Calculated properties

At the HSE06@PBE level, the (110) surface of orthorhombic tridymite (SiO$_{2}$) (space group C222$_{1}$) (slab thickness = 13.2 Å) shows an E$_{vac}$ − E$_{CBM}$ of 4.4 eV. Experiment gives SiO2 (amorphous) an electron affinity of 0.9 eV (300 K, approximate). At the HSE06@PBE level, the (110) surface of chalcopyrite MgSnAs$_{2}$ (space group I$\bar{4}$2d) (slab thickness = 8.7 Å) shows an E$_{vac}$ − E$_{CBM}$ of 4.1 eV. At the HSE06@PBE level, the (010) surface of BeCd4Se2Te3 (space group Cm) (4.3 Å film) shows an E$_{vac}$ − E$_{CBM}$ of 3.2 eV. According to GGA-PBE, the (11$\bar{2}$0) surface of Sn$_{2}$SeTe (space group R$\bar{3}$m) (slab thickness = 4.3 Å) has an E$_{vac}$ − E$_{CBM}$ of 3.7 eV.